According to ωB97X-D3(BJ), the gas-phase ligand exchange MoO2(acac)2 + Si2H6 → MoH(O)2(acac) + CH3C(O)CHC(CH3)OSiH2SiH3 (acac: acetylacetonate) has a r_Mo–H (new bond in product 1) of 1.70 Å, a Mayer bond order of the new Mo-H bond in the first product of 0.92, a Hirshfeld charge of Mo in the first product of 0.86 e, a d(Si–O) of the new bond in the second product of 1.70 Å, a BO_Mayer(Si–O) of the new bond in product 2 of 1.09 and a partial atomic charge (Hirshfeld) of the reaction-center Si in product 2 of 0.28 e.

At the ωB97X-D3(BJ) level, the ligand-exchange pathway from MoBr4 + BH3 to MoHBr3 + BH2Br in the gas phase shows a r_Mo–H (new bond in product 1) of 1.65 Å, a Mayer bond order of the new Mo-H bond in the first product of 0.97, a Hirshfeld charge of Mo in the first product of 0.47 e, a d(B–Br) of the new bond in the second product of 1.89 Å, a BO_Mayer(B–Br) of the new bond in product 2 of 1.34 and a Hirshfeld charge of the boron atom in the second product of 0.15 e.